Computed values

compound, symmetry, theory, shear modulus [GPa], Young's modulus [GPa]
Sr2MnO4, I4/mmm, r2SCAN+U, 85, 212